Simulation summary

Q: What does ωB97X-D3(BJ) give for the reaction of HfF₄ with CH₃CH₂OH to form Hf(CH₃CH₂O)F₃ and HF in the gas phase?
A: The Hf-F distance (reacting bond in the first reactant) is 1.90 Å, the Hf-F Mayer bond order (reacting bond in the first reactant) is 0.98, the Hirshfeld charge on the Hf in the first reactant is 1.07 e, the H-O distance (reacting bond in the second reactant) is 0.96 Å and the H-O Mayer bond order (reacting bond in the second reactant) is 0.98.

Q: What does ωB97X-D3(BJ) give for the transition structure for formation of HfF₃I and SiH₂FI via gas-phase ligand exchange of HfF₄ with SiH₂I₂ (singlet reaction channel)?
A: The Hf-F distance (breaking bond) is 2.17 Å, the Hf-F Mayer bond order (breaking bond) is 0.36, the Si-I distance (breaking bond) is 2.75 Å, the Si-I Mayer bond order (breaking bond) is 0.61, the Hf-I distance (forming bond) is 2.81 Å and the Hf-I Mayer bond order (forming bond) is 0.68.